Simulation summary

We ran r2SCAN+rVV10 on monoclinic Sb$_{2}$O$_{5}$ (space group C2/c, #15) (NSP calculation) and found that its mass density is 6.73 g/cm³ and its cohesive energy of the solid is 4.33 eV/atom. In the lab, Sb2O5 (C2/c) shows a density of 6.7 g/cm³ and a cohesive energy of 4.2 eV per atom.
We ran r2SCANh on triclinic Na$_{4}$TiO$_{4}$ (space group P$\bar{1}$, #2) and found that its computed smallest direct gap is 4.86 eV, its mass density is 2.72 g/cm³ and its signed distance to the hull of all other phases (positive above) is -64 meV atom⁻¹.
When rhombohedral GeVO$_{3}$ (space group R$\bar{3}$, #148) is calculated with r2SCAN+U, the bulk modulus B is 204 GPa.
When YCu3CrTc3O12 (space group R-3) is calculated with r2SCAN+U+rVV10, the mass density is 6.57 g/cm³.
We ran r2SCANh on monoclinic VO$_{2}$F (space group C2/m, #12) and found that its net magnetic moment μ is 0.00 μ_B/atom.
When the (001) tetragonal Zr$_{3}$Ti$_{2}$Fe$_{2}$Pd$_{4}$Sn$_{5}$ surface (space group P4$_{2}$/nmc, #137) is calculated with r²SCAN, the surface energy γ is 1.44 J/m2.
We ran r2SCAN+DMFT at 600 K with a fixed double counting on Fe6CoIrPt (space group P-3m1) (double counting: fixed, bands: r2scan, kelvin: 600) and found that its proportion of states on the magnetic ions at the poorer edge of the DMFT band gap, defined as 0 if the gap is absent or set by a broad band is 0.00 % and its mean persistent Fe moment (DMFT) is 2.34 Bohr magnetons.
When tetragonal Zn$_{2}$InAsN$_{4}$ (space group I$\bar{4}$2m, #121) is calculated with the RPA on the bulk modulus (on r2SCAN's orbitals), the bulk modulus in the random-phase approximation is 161 GPa.
When La2TiAu4O2 (space group P21/m) is calculated with r2SCAN+rVV10, the mass density is 11.25 g/cm³, the signed distance to the hull of all other phases (positive above) is 67 meV atom⁻¹, the cohesive energy of the solid is 5.54 eV/atom and the electronic DOS g(E$_{F}$) is 0.33 per eV per atom.
When the (21-30) surface of HfNbMn4 (space group P63mc) is calculated with GGA-PBEsol, the surface energy γ is 3.12 J/m2.
We ran r2SCAN+DMFT at 600 K with a fixed double counting on monoclinic KNaTi$_{2}$Te$_{4}$ (space group P2/c, #13) (double counting: fixed, bands: r2scan, kelvin: 600) and found that its proportion of states on the magnetic ions at the poorer edge of the DMFT band gap, defined as 0 if the gap is absent or set by a broad band is 0.00 %.
When Zn2AlPN4 (space group Pmn21) is calculated with r2SCAN+rVV10, the mass density is 4.92 g/cm³ and the cohesive energy of the solid is 4.61 eV/atom.
We ran r²SCAN on monoclinic TiIrO$_{4}$ (space group Pc, #7) (NSP calculation) and found that its average volume per atom is 10.6 Å³/atom.
When tetragonal Mg$_{3}$SbP (space group P4/nmm, #129) is calculated with r2SCAN+rVV10, the net magnetic moment μ is 0.00 μ_B/atom.
When triclinic Ni$_{2}$AlZr$_{2}$N$_{5}$ (space group P$\bar{1}$, #2) is calculated with r²SCAN, the mass density is 6.40 g/cm³, the signed distance to the hull of all other phases (positive above) is 161 meV atom⁻¹ and the cohesive energy of the solid is 5.83 eV/atom.
When hexagonal YCr (space group P6/mmm, #191) is calculated with r²SCAN, the average volume per atom is 28.1 Å³/atom.
When tetragonal V$_{3}$O$_{4}$ (space group I4$_{1}$/amd, #141) is calculated with r²SCAN, the average volume per atom is 10.7 Å³/atom.
When orthorhombic Co$_{2}$B (space group Cmcm, #63) is calculated with r²SCAN (remark: the magnetic order is undecided), the net magnetic moment μ is 0.89 μ_B/atom. Experiment gives Co2B (I4/mcm) a saturation moment per atom of 0.507 μB (printed per 3d atom).
When the (103) orthorhombic Ta$_{2}$CoB$_{2}$ surface (space group Immm, #71) is calculated with r²SCAN, the WF is 4.14 eV.
We ran r2SCAN+U+rVV10 on triclinic chromium titanium fluoride CrTiF₈ (space group No. 2) (remark: the magnetic order is undecided) and found that its max. atomic moment is 1.55 Bohr magnetons, its saturation magnetization is 0.05 T and its E(lowest non-FM order) − E(FM) is -2 meV per magnetic atom.
When monoclinic NaBaBO$_{3}$ (space group C2/m, #12) is calculated with r²SCAN, the shear modulus μ is 30 GPa and the elastic modulus (E) is 78 GPa.
We ran r²SCAN on Ti2MnIn (space group P4/mmm) and found that its average volume per atom is 16.8 Å³/atom.
When orthorhombic MgSiO$_{3}$ (space group Fddd, #70) is calculated with r²SCAN, the shear modulus μ is 118 GPa and the elastic modulus (E) is 288 GPa. Measurements on MgSiO3 (bridgmanite, Pnma) find a shear modulus of 184.2 GPa. Measurements on MgSiO3 (phase not stated) find a Young's modulus of 90 GPa (ceramic).
When orthorhombic AlPO$_{4}$ (space group Cmmm, #65) is calculated with r²SCAN, the mass density is 4.20 g/cm³, the signed distance to the hull of all other phases (positive above) is 315 meV atom⁻¹ and the cohesive energy of the solid is 5.60 eV/atom. In the lab, AlPO4 (berlinite (α-quartz type), P3121) shows a density of 2.618 g/cm³ (298 K, X-ray diffraction).